First-principles data

RbCaI₃ (Pnma, #62) was studied in RPBE (remark: doubtful: it includes the strain energy of another functional's geometry), where its energy of formation equals -1.56 eV per atom.
ZrMo₃Te₈ (Pm, #6) was studied in PET-OMat-S (machine-learned potential) (remark: doubtful: it includes the strain energy of another functional's geometry), where its energy of formation equals -0.33 eV per atom.
CuAu-ordered InGaSb2 (P-4m2) (-2.4% uniaxial strain along [100]) was studied in MACE-MPA-0 (machine-learned potential), where its energy relative to the unstrained cell equals 3.522 meV/atom and its uniaxial stress, positive in tension equals -1.427 GPa.
Within r2SCAN, RuNiCu₃ (I4mm, #107) (-2.4% equibiaxial strain in (110)) is found to have a strain normal to the (110) plane of 3.038 %.
In₄P₂AsSb (Amm2, #38) was studied in PBEsol+D3(BJ), where its energy of formation equals -0.08 eV per atom.
Within r2SCAN, InGa₃Al₄N₈ (Cm, #8) ([001] axis strained uniaxially by +0.5%) is found to have a volume of 11.4 Å³ per atom.
Within PET-OMat-S (machine-learned potential), Co₃PdSi₈ (Pmmm, #47) (remark: without LO-TO splitting) is found to have a top optical phonon of 379 cm⁻¹.
ZnSe (R3m) (+0.5% biaxial strain in the (0001) plane) was studied in MACE-MPA-0 (machine-learned potential), where its energy relative to the unstrained cell equals 0.445 meV/atom and its mean in-plane stress, positive in tension equals 0.595 GPa.
Zr₂SiAs (Pmn2₁, #31) was studied in PET-MAD-S 1.6 (machine-learned potential) (remark: without LO-TO splitting), where its top optical phonon equals 340 cm⁻¹.
Ca₂ZrPbO₆ (P4/mmm, #123) was studied in HSE06@PBE, where its calculated band gap equals 3.45 eV.
SiGe (Pnma, #62) ([010] axis strained uniaxially by +3%) was studied in PBE, where its volume equals 22.5 Å³ per atom.
Within MACE-MPA-0 (machine-learned potential), Mg2HgZnO4 (Amm2) is found to have a volume of 14.3 Å³ per atom.
Ni5Mg4Ga (P4/m) was studied in PBEsol, where its density of states within about 0.2 eV of the Fermi level equals 0.607 states/eV per atom.
BaSrHfPbO₆ (Pmm2, #25) was studied in PBE, where its volume equals 15.2 Å³ per atom.
Within PBE, HgZnS2 (P3m1) is found to have a hole mass (harmonic mean over directions) of 0.164 m_e, a shear modulus (Hill average) of 21.60 GPa, a Young's modulus (Hill average) of 57.54 GPa, an elastic constant C11 of 81.73 GPa and an elastic constant C12 of 42.99 GPa.
RbLiTa₂O₆ (P4/mmm, #123) was studied in r2SCAN, where its calculated band gap equals 2.61 eV.
Within PBE+D3(BJ), VReS₄ (P6̄m2, #187) is found to have a volume of 16.2 Å³ per atom.
Ge2Si (C2/m) was studied in PET-OMAD-S (machine-learned potential), where its volume equals 21.7 Å³ per atom.
HfV₂O₆ (P3̄m1, #164) was studied in PBE (remark: doubtful), where its density equals 7.133 g/cm³.
InGa₂N₃ (P3m1, #156) ([11̄00] axis strained uniaxially by +2.4%) was studied in PBE, where its calculated smallest direct gap equals 0.410 eV.
Ga₈PAs₇ (Cm, #8) was studied in PBE, where its volume equals 23.3 Å³ per atom.
Within PBE, Si3GeN4SeO (P1) (-0.75% biaxial strain in the (100) plane) (remark: doubtful) is found to have a hole mass (harmonic mean over directions) of 1.908 m_e.
Within r2SCAN, InAlO₃ (Imma, #74) is found to have an energy of formation of -2.53 eV per atom.
CoNiSi4 (P4/nmm) was studied in MACE-MPA-0 (machine-learned potential), where its energy of formation equals -0.43 eV per atom.
ThCr2Si2-type PrCo₂Si₂ (I4/mmm, #139) ((001) biaxial strain, ε_∥ = +1.6%, ε_⊥ = 0) was studied in PBE, where its mean distance to the nearest neighbour equals 2.471 Å, its shortest distance from Si to its first shell of neighbours equals 2.307 Å and its longest distance from Si to its first shell of neighbours equals 2.307 Å.
Within MACE-MPA-0 (machine-learned potential), Si₃C₂Ge (P3m1, #156) (P = 5 GPa) is found to have a volume of 12.8 Å³ per atom.
Within PBE0, WMoSTe₃ (P3m1, #156) is found to have a calculated band gap of 1.47 eV.
Within PBE, Hf₂ZrTiN₄ (Cmmm, #65) is found to have a density of states within about 0.2 eV of the Fermi level of 0.371 states/eV per atom.
Mg₄SiGe₃ (Amm2, #38) was studied in PET-OMat-S (machine-learned potential) (remark: without LO-TO splitting), where its top optical phonon equals 283 cm⁻¹.
Co₅Cu₃ (Fmm2, #42) (-1% equibiaxial strain in (010)) was studied in PBEsol, where its net moment equals 0.99 μB per atom.
Within SevenNet-0 (machine-learned potential), orthorhombic YBa₂Cu₃O₇ (-1.5% equibiaxial strain in (010)) is found to have an energy relative to the unstrained cell of 3.161 meV/atom and a mean in-plane stress, positive in tension of -2.513 GPa.
Fe₂Co₃Ni₃ (P4mm, #99) was studied in EAM (force field), where its volume equals 11.2 Å³ per atom.